monoclinic zirconium(IV) oxide [No. 14], substitutional tantalum impurity at the zirconium site complexed with an oxygen-site vacancy, charge 0, spin 1/2, on the O site with 4 Zr at a mean 2.21 Å, about C1 symmetry, nucleus: Zr with 7 O at 2.05 to 2.27 Å, 3.42 Å from the atom with the most spin by DFT-HSE06 (remark: not checked against measurements) → e²qQ/h (⁹¹Zr) -24.0 MHz, η_Q 0.19
HfZrO4 [Pc], La on Zr's site next to W on Hf's site, polar orthorhombic phase, Hf and Zr in alternate (001) planes, charge -3, spin 1, about C1 symmetry, nucleus: Zr with 7 O at 2.06 to 2.22 Å, 3.46 Å from the atom with the most spin by r2SCAN on HSE06 geometries (remark: not checked against measurements) → e²qQ/h (⁹¹Zr) 24.4 MHz
monoclinic HfO2 [P21/c], Zr on Hf's site next to interstitial O, charge +1, spin 1/2, about C1 symmetry, nucleus: Zr with 8 O at 2.10 to 2.29 Å, part of the defect, 2.18 Å from the atom with the most spin by r2SCAN on HSE06 geometries (remark: this charge is never the stable one; the sign means little, as η is near 1) → e²qQ/h (⁹¹Zr) 32.5 MHz
ZrSiO4 [I41/amd], F on O's site next to a vacancy of O, charge 0, spin 1/2, about Cs symmetry, nucleus: Zr with 6 O at 2.11 to 2.27 Å and 1 F at 2.28 Å, 3.07 Å from the atom with the most spin by DFT-HSE06 (remark: not checked against measurements; this charge is never the stable one) → e²qQ/h (⁹¹Zr) -30.7 MHz, η_Q 0.58
α-quartz silicon(IV) oxide [No. 154], substitutional fluorine impurity at the oxygen site complexed with a substitutional zirconium impurity at the silicon site, charge 0, spin 1/2, about C1 symmetry, nucleus: Zr with 3 O at 1.92 to 1.95 Å and 1 F at 2.24 Å, part of the defect and with the most spin by DFT-HSE06 (remark: not checked against measurements; this charge is never the stable one; the sign means little, as η is near 1) → e²qQ/h (⁹¹Zr) -41.3 MHz, η_Q 0.95
aluminium nitride, substitutional calcium impurity at the aluminum site complexed with a substitutional zirconium impurity at the aluminum site, charge -1, spin 1/2, about Cs symmetry, nucleus: Zr with 5 N at 2.07 to 2.73 Å, part of the defect and with the most spin by r2SCAN on HSE06 geometries (remark: not checked against measurements) → e²qQ/h (⁹¹Zr) -12.5 MHz